First-principles data

At the AM05 level, Ni₄PdCo₂ in No. 107 (remark: doubtful: it includes the strain energy of another functional's geometry) shows an E_form of 0.04 eV per atom.

According to r2SCAN, FeK₂O₂F₄ in No. 12 (remark: doubtful: two programs disagree under PBEsol) has a directional harmonic mean hole mass ⟨1/m_h*⟩⁻¹ of 6.214 m_e.

At the HISS level, CF4 in C2/c (at 2 GPa) shows a calculated bandgap of 13.86 eV.

According to PBEsol, Cr2MoVN4 in P-6m2 (-2.25% biaxial strain in the (0001) plane, other dimensions held) has a DOS within ~0.2 eV of E_F of 0.467 states/eV per atom, an E_strain of 24.38 meV atom⁻¹ and an average in-plane stress (σ_xx + σ_yy)/2 (tensile > 0) of -21.06 GPa.